| crystal | space group | theory | K_0 [GPa] |
|---|---|---|---|
| Ag3 Sc1 Zn8 | #156 | r2SCAN meta-GGA | 97 |